## initially bare α-quartz SiO2(0001), closed by siloxane bridges, after adsorbing 1.4 HCl per nm², 1.44 nm² cell
r2SCAN+rVV10 results
remark: a rebuilt layer, which a real surface needn't reach; from a provisional projection
mean ICOHP of the intact back bonds to O before the modification (surface Si bonded to 1 Cl of the added atoms): -9.12 eV
mean ICOHP of the intact back bonds to O after the modification (surface Si bonded to 1 Cl of the added atoms): -8.81 eV

## P substituting for Al at the coincidence interface of Al3Sc(111) with two sheets of graphene, solute coverage of one atom per 0.87 nm², surface unit cells matched 3:16, relative rotation 30°, 1.8% and 1.8% strain on graphene
RPBE+D4 results
remark: not checked against measurements; an idealized interface, with no sites tried inside the graphene
segregation energy from a substitutional site in bulk Al3Sc (negative if bound) (most stable site): -1.09 eV

## amorphous Al2O3 with 7.2 F atoms/nm², C atom (bonded to H and 3 F) of intact adsorbed CHF3, adsorbate coverage of 0.90 per nm²
r2SCAN ΔSCF on r2SCAN+rVV10 geometries results
remark: its lab check passed, but had no case like this; one small patch, and a learned potential made the glass; the surface is metastable, as it has a lower form; less sure, as electrons probably drifted into a level that the hole pulls down
core-level C 1s binding energy (from the vacuum level of the adsorbate-free surface, calibrated to one measured line): 299.30 eV

## ring-opening reaction of cyclo[C(C)CCCHCHCH]* to adsorbed CCCHCHCHCC over Ru(10-15)
rev-vdW-DF2 results
remark: this method missed its lab check
activation barrier from the adsorbed reactant: 0.90 eV

## gas-phase dissociative ionization e⁻ + BH2(OMe) → BH(OMe) + H⁺ + 2 e⁻
CCSD(T)//ωB97X-D3(BJ) results
remark: not checked against measurements
thermochemical threshold energy at 0 K: 18.04 eV

## +2 charged peroxide defect (self-trapped holes) in amorphous InGaZnO4 with a low density of 5.24 g cm⁻³, residing within a few Å of an O atom with states at the top of the valence band, original first shell: 2 Zn at 1.83 and 1.90 Å, 1 In at 2.11 Å
HISS results
remark: a learned potential made the glass; not checked against measurements, and a related check on crystals missed; one site in one model
transition level below conduction band (+2/0): 2.59 eV
transition level above valence band (+2/0): 0.85 eV

## 2×1-reconstructed silicon (100) surface with each dimer capped by one NH2 and one H, every NH2 at the same end along the row, reaction N-H* + BCl3 → N-BCl2* + HCl (first ligand exchange), periodic cell with a 1.18 nm² cross section
HSE06-D3(BJ)//r2SCAN+rVV10 with a CCSD(T) cluster correction results
remark: r2SCAN+rVV10 missed its lab check on barriers
activation barrier (from the adsorbed state): 0.48 eV
transition-state energy (relative to the separated reactants): -1.10 eV
reverse barrier (from an intermediate): 0.42 eV
overall barrier (largest rise from any state to a later one, desorption included): 0.85 eV

## wurtzite GaN (P63mc), Re on Ga's site, net spin 2 μB at charge +2 and 1 μB at charge +1
HISS results
remark: from an extrapolated curve; such barriers missed their lab check, and real ones can be far lower
classical capture barrier from the configuration-coordinate curves (electron capture at charge +2): 0.64 eV

## MoO(NH3)Cl4* dissociation to MoO(NH3)Cl3* and Cl* on the Mo/N termination of β-Mo2N(001)
harmonic transition-state theory on rev-vdW-DF2 results
remark: this method missed its lab check on barriers
log10 of the forward rate constant in s⁻¹ (200 °C): 6.5
log10 of the forward rate constant in s⁻¹ (300 °C): 7.4
log10 of the forward rate constant in s⁻¹ (400 °C): 8.1
log10 of the backward rate constant in s⁻¹ (300 °C, per site at unit coverages): -13.3

## tetragonal (P42/nmc) Hf0.5Zr0.5O2, clamped to the polar phase's (101) plane at 0% biaxial strain, in its own lowest orientation, one quasi-random Hf16Zr16O64 cell
DFT (r2SCAN) results
remark: not checked against measurements
computed band gap: 4.85 eV

## thermal ALD of Ir on Ir(111) from Ir(Me-amd)(CO)2, then SiH4, doses: 10 Pa for 2 s then 100 Pa for 10 s, with 5 s purges, Me-amd: N,N'-dimethylacetamidinate
a mean-field microkinetic model on RPBE//rev-vdW-DF2 (worse than guessing on published processes) results
remark: this model missed its lab check; the model has no sink for the precursor's carbon, so any that stays limits growth; unlimited, CVD-like growth from an endless supply of gas, with solid Si favoured; not yet steady
net Ir growth per cycle (200 °C): 0.22 atoms/nm²

## rhombohedral Pd15P2 (R-3, No. 148), r²SCAN geometry
DFT (r2SCAN) results
ballistic conductance per area (across the (0001) plane): 0.333 ×10¹⁵ S/m²
ballistic conductance per area (across the (10-10) plane): 0.344 ×10¹⁵ S/m²
ballistic conductance per area (across the (11-20) plane): 0.343 ×10¹⁵ S/m²
ballistic conductance per area (across the (10-11) plane): 0.341 ×10¹⁵ S/m²